Computed values

MnAl2Te4 (I-42m) by r2SCAN+rVV10 -> magnitude of the Al quadrupole coupling constant 0.151 MHz, position of the highest-frequency peak in the aluminum NQR spectrum 0.045 MHz, Vzz(Te) -27.1 ×10²¹ V/m², electric field gradient asymmetry η at the tellurium nucleus 0.60
ScWMoO6 (P-31c) by r2SCAN+U -> magnitude of the O quadrupole coupling constant 2.48 MHz, position of the highest-frequency peak in the oxygen NQR spectrum 0.694 MHz
YFe2BC (Cmcm) by DFT-r2SCAN -> magnitude of the B quadrupole coupling constant 0.793 MHz, position of the highest-frequency peak in the boron NQR spectrum 0.398 MHz, Vzz(C) -1.29 ×10²¹ V/m², electric field gradient asymmetry η at the carbon nucleus 0.65
CsRbNiI4 (P2_1/m) by r2SCAN+U+rVV10 -> magnitude of the Rb quadrupole coupling constant 6.21 MHz, position of the highest-frequency peak in the rubidium NQR spectrum 3.52 MHz, Vzz(Ni) 3.77 ×10²¹ V/m², electric field gradient asymmetry η at the nickel nucleus 0.32, magnitude of the Ni quadrupole coupling constant 14.8 MHz, position of the highest-frequency peak in the nickel NQR spectrum 7.51 MHz
RbTlMgCl6 (P312) by r2SCAN+rVV10 -> magnitude of the Cl quadrupole coupling constant 22.4 MHz, position of the highest-frequency peak in the chlorine NQR spectrum 12.0 MHz
CaAg2InS4 (I-42m) by DFT-r2SCAN -> magnitude of the S quadrupole coupling constant 17.4 MHz, position of the highest-frequency peak in the sulfur NQR spectrum 8.82 MHz
Sr2Mg(BO3)2 (R-3m) by DFT-r2SCAN -> magnitude of the Mg quadrupole coupling constant 1.02 MHz, position of the highest-frequency peak in the magnesium NQR spectrum 0.305 MHz, Vzz(B) 2.74 ×10²¹ V/m², electric field gradient asymmetry η at the boron nucleus 0.00, magnitude of the B quadrupole coupling constant 2.69 MHz, position of the highest-frequency peak in the boron NQR spectrum 1.34 MHz
Ba4MgZn3 (P4/mmm) by DFT-r2SCAN -> magnitude of the Mg quadrupole coupling constant 0.651 MHz, position of the highest-frequency peak in the magnesium NQR spectrum 0.195 MHz
Ho2Cu2In (P4/mbm) by DFT-r2SCAN -> magnitude of the In quadrupole coupling constant 186 MHz, position of the highest-frequency peak in the indium NQR spectrum 31.1 MHz
LaSc2Pt2 (I4/mmm) by DFT-r2SCAN -> magnitude of the Sc quadrupole coupling constant 8.33 MHz, position of the highest-frequency peak in the scandium NQR spectrum 1.79 MHz
SrInAlS4 (Cmcm) by r2SCAN+rVV10 -> magnitude of the In quadrupole coupling constant 138 MHz, position of the highest-frequency peak in the indium NQR spectrum 22.1 MHz, Vzz(Al) 0.80 ×10²¹ V/m², electric field gradient asymmetry η at the aluminum nucleus 0.28, magnitude of the Al quadrupole coupling constant 2.83 MHz, position of the highest-frequency peak in the aluminum NQR spectrum 0.837 MHz
Ta2AlB (P6_3/mmc) by DFT-r2SCAN -> magnitude of the Al quadrupole coupling constant 14.8 MHz, position of the highest-frequency peak in the aluminum NQR spectrum 4.44 MHz, Vzz(B) 0.12 ×10²¹ V/m², electric field gradient asymmetry η at the boron nucleus 0.00, magnitude of the B quadrupole coupling constant 0.115 MHz, position of the highest-frequency peak in the boron NQR spectrum 0.057 MHz
BiMgO2F (P2_1/m) by DFT-r2SCAN -> magnitude of the Mg quadrupole coupling constant 4.24 MHz, position of the highest-frequency peak in the magnesium NQR spectrum 1.21 MHz, Vzz(F) -2.04 ×10²¹ V/m², electric field gradient asymmetry η at the fluorine nucleus 0.75
ScPd7As2 (I4/mmm) by DFT-r2SCAN -> magnitude of the As quadrupole coupling constant 4.60 MHz, position of the highest-frequency peak in the arsenic NQR spectrum 2.30 MHz
Cu2CoSnS4 (I-42m) by DFT-r2SCAN -> magnitude of the S quadrupole coupling constant 18.4 MHz, position of the highest-frequency peak in the sulfur NQR spectrum 9.24 MHz
Cs4Na2BiSb (P-6m2) by r2SCAN+rVV10 -> magnitude of the Sb quadrupole coupling constant 56.7 MHz, position of the highest-frequency peak in the antimony NQR spectrum 17.0 MHz